Simulation summary

compound & symmetry & functional & E_f [eV/atom] \\
\hline
RuNb2TaN4 & No. 156 & DFT-PBEsol & -0.8 \\